Simulation summary

Within r2SCAN + Boltzmann transport with a constant mean free path, bcc W (structure optimized with r2SCAN) (remark: not checked against measurements) is found to have a relative resistivity change in a transverse magnetic field (orbital effect, averaged over three axes, B times mean free path of 100 T nm) of 0.96 %, a relative resistivity change in a transverse magnetic field (orbital effect, averaged over three axes, B times mean free path of 1000 T nm) of 33 %, an orbital magnetoresistance with field parallel to current (average of three axes, B times mean free path = 100 T nm) of 0.049 % and an orbital magnetoresistance with field parallel to current (average of three axes, B times mean free path = 1000 T nm) of 0.72 %.
the aqueous cleavage of the Si-C bond of SiF-CH2 at a corner of the cage Si4(CH2)6, whose other corners bear H (a cluster model of SiC) by HF (3 further explicit waters, etchant at 1 mol/L, associative path) was studied in ωB97M-V/SMD//B3LYP-D4 (remark: this method missed its lab check), where its gas-phase electronic component of the free-energy barrier at 25 °C equals 149.7 kJ/mol, its continuum solvation contribution to the Gibbs energy of activation at 25 °C equals -21.9 kJ/mol, its zero-point correction to the Gibbs free energy barrier at 25 °C equals -2.7 kJ/mol, its thermal enthalpy term in the activation free energy at 25 °C equals 1.5 kJ/mol and its entropy correction (-TΔS) to the Gibbs activation energy at 25 °C equals 48.4 kJ/mol.